Simulation summary

According to r2SCAN-L, neutral antisite Pd on the Bi sublattice in Bi2AgPd9 in P4/mmm, #123 (24-atom cell, from the pure elements) (remark: doubtful: it includes the strain energy of another functional's geometry) has a formation enthalpy of 0.85 eV. According to HSE06 hybrid DFT, MoTaN2 in P-3m1, #164 has a computed Eg of 0.00 eV. At the DFT (PBEsol) level, a neutral Ni vacancy (next to 4 Co, 2 Ni and 6 Pd) in Co2Pd5Ni5 in C2/m (36-atom cell) shows a mean outward NN displacement Δr around the defect of -0.020 angstrom and a maximum change in position of a host atom of 0.141 angstrom. At the r2SCAN+SOC level, a Ge atom occupying a Ga lattice site (site 4 of 5) in Al3Ga5N5P3 in P3m1, #156 (1 in 15) shows a mean density of states in a window of roughly ±0.4 eV centred on EF of 0.094 states/eV per atom. According to MS-PBEl, Ba2SbSnP in P2_1/m, #11 (remark: doubtful: it includes the strain energy of another functional's geometry) has a heat of formation of -0.87 eV atom⁻¹. At the r2SCAN+rVV10 level, the (11-20) face of ordered BaCd0.5Zn0.5OS in P3m1, #156 (10.2 Å film) shows an ionization potential of 4.62 eV. According to MS0, a neutral Y-on-Zr antisite in YZr2Cu9 in R-3m (36-atom cell, from the pure elements) (remark: doubtful: it includes the strain energy of another functional's geometry) has a formation enthalpy of -0.01 eV. According to N12, Ag12SnGeS2O16 in I-4m2 (remark: doubtful: it includes the strain energy of another functional's geometry) has a heat of formation of -0.70 eV atom⁻¹. According to optB86b-vdW, Ru substituting for Ir in IrSb in P63/mmc (1 in 24) (remark: doubtful: it includes the strain energy of another functional's geometry) has a substitutional energy of 0.25 eV. According to DFT (PBEsol), a slab cut parallel to the (001) plane of AlCo6Fe5 (about 12 Å thick ({110} on the underlying cubic axes), with Ir for the outermost Co) has a mean density of states in a window of roughly ±0.2 eV centred on EF of 0.611 states/eV per atom, a spin polarization near the Fermi level of -29.48 % and a highest spin moment of any atom of 2.911 μ_B. At the r2SCAN meta-GGA level, Pt2IrLa3 in C2/m, #12 shows a mean density of states in a window of roughly ±0.4 eV centred on EF of 0.574 states/eV per atom. According to r2SCAN meta-GGA, a neutral Pd-site vacancy (site 3 of 3) in Sn3Pd4SrBa2 in P-4m2, #115 (30-atom cell, from the pure elements) (remark: doubtful: it includes the strain energy of another functional's geometry) has a formation enthalpy of 0.98 eV. At the HSE06+D3(BJ) level, an isolated sheet of Ga2RaBr6 in R3, #146 (2 layers) (remark: doubtful) shows an electron affinity of 3.02 eV. At the HSE06 hybrid DFT level, the (010) face of CrCu2Na2Te4 in C2/m, #12 (7.9 Å film) (remark: doubtful: it includes the strain energy of another functional's geometry) shows an E_surf of 0.33 J/m2. According to r2SCAN-L, an isolated sheet of TiS2 in C2/m, #12 (2 layers) has an electron affinity of 5.76 eV. At the SOGGA level, the (010) face of GaCdNO in Pca2_1, #29 (13.8 Å film) (remark: doubtful: it includes the strain energy of another functional's geometry) shows an E_surf of 0.94 J/m2. According to r2SCAN+D3(BJ)-ATM, Cd3ZnS2Te2 in Pm has a computed widest gap in the density of states around EF of 1.015 eV and a computed ε(lowest unoccupied) − ε(highest occupied) of 1.015 eV. At the HSE06 hybrid DFT level, a Mg atom occupying a Ni lattice site in NiBaO3 in P6_3mc, #186 (1 in 6) (remark: doubtful: it includes the strain energy of another functional's geometry) shows a substitutional energy of 0.80 eV. According to optB86b-vdW, the (10-10) surface of Ca2SnTe3 in P-3m1 (11.6 Å film) (remark: doubtful: it includes the strain energy of another functional's geometry) has an E_surf of 0.81 J/m2. At the MS1 level, a Ga atom occupying a Cr lattice site in B1 CrN (1 in 16) (remark: not the ground state) shows a mean density of states in a window of roughly ±0.4 eV centred on EF of 0.427 states/eV per atom, a spin polarization near the Fermi level of 72.06 % and a highest spin moment of any atom of 2.731 μ_B. At the N12 level, a neutral Pd-site vacancy (8-fold site) in Pd3ZrSc2 in P4/mmm, #123 (24-atom cell) shows a mean density of states in a window of roughly ±0.4 eV centred on EF of 1.011 states/eV per atom. At the DFT (PBEsol) level, a Ga atom occupying a Mg lattice site in Cu2MgBa in R-3m, #166 (1 in 8) shows a substitutional energy of -0.63 eV. According to HSE06 hybrid DFT, neutral antisite Ru on the W sublattice in ordered Ta1.5Nb0.5WRu in Pmm2, #25 (32-atom cell) (remark: doubtful: the average over energy may be far from the value at the Fermi level itself, and can even change the other way) has a mean density of states in a window of roughly ±0.4 eV centred on EF of 0.321 states/eV per atom. According to r2SCAN+rVV10+SOC, Ti2Rh4Ni2B in I4/mmm has a mean density of states in a window of roughly ±0.4 eV centred on EF of 0.537 states/eV per atom. According to OFR2, TiSnPtS6 in Cm (remark: doubtful) has a hole effective mass mh* harmonically averaged over directions of 0.559 m_e. At the DFT (PBEsol) level, a Cu atom occupying a Sn lattice site in ilmenite-type SnZnO3 in R-3, #148 (1 in 8) shows a total magnetization of the cell of 1 μ_B and a highest spin moment of any atom of 0.451 μ_B. At the HSE06 hybrid DFT level, a neutral O-site vacancy in Pd6LuNaO8 in Pm-3, #200 (32-atom cell, from the pure elements) (remark: doubtful: it includes the strain energy of another functional's geometry) shows a formation enthalpy of 3.23 eV. According to DFT (PBEsol), a Si atom occupying a Ga lattice site in GaAu3Sr2 in Pmm2, #25 (1 in 4) has a substitutional energy of 0.06 eV. According to LDA+SOC, ordered La2FeAl0.5Ga0.5C in I4/mmm, #139 (remark: doubtful: it includes the strain energy of another functional's geometry) has an excess enthalpy over a mechanical mixture of P4/mmm La2FeGaC and P4/mmm La2FeAlC of 1.428 meV per atom. According to DFT (PBEsol), an In atom occupying a Hg lattice site in HgNa3F6 in R3, #146 (1 in 4) has a substitutional energy of -6.00 eV. According to HSE06 hybrid DFT, the (11-20) surface of SrRhO6I in P312 (5.2 Å film) has an ionization potential of 6.71 eV. According to r2SCAN meta-GGA, a neutral Al-site vacancy (next to 10 Al and 2 Cr) in Al8Cr in I4/mmm, #139 (27-atom cell) has a mean outward NN displacement Δr around the defect of -0.017 angstrom and a maximum change in position of a host atom of 0.136 angstrom.